First-principles data

r²SCAN+rVV10 run on Ag2WSe4 in No. 121, two-dimensional crystal, 1 ML finished: valence band maximum below the vacuum level = 5.3 eV
SCAN0 run on AlBr4 in No. 2 finished: computed maximum bandgap in the neighbourhood of the Fermi energy = 4.424 eV, computed gap between the highest occupied and lowest unoccupied levels = 4.424 eV
r2SCAN run on Sc2SbS in No. 160, neutral V_Sc (site 2 of 2), 28-atom cell, chemical potentials of the pure elements finished: E_form = 2.4 eV
PBEsol run on NbVB in I4/mmm, (001) surface, 6.5 Å film finished: WF = 3.7 eV
GAM run on ScInS3 in No. 9, Sb_S (next to 2 In and 1 Sc), 1 of 18 replaced finished: net μ_spin per cell = 0.997 Bohr magnetons, highest spin moment of any atom = 0.244 Bohr magnetons
r2SCAN run on Sc3RhNi2Sn3, (10-10) surface slab, film thickness ~13 Å, plane indexed on the ordered lattice, Y replacing the outermost Sc atoms finished: WF = 3.4 eV
LDA run on Ru4Co, (0001) surface slab, film thickness ~11 Å, {111}-oriented with respect to the parent cubic axes, Ir in place of the outermost Ru finished: net spin moment = 0.1 μB/atom
r2SCAN run on Al6N4PSb in No. 8, neutral V_Al (site 2 of 6), supercell size: 24 atoms finished: electronic DOS in a window of about ±0.4 eV centered on the Fermi energy = 0.199 states/eV per atom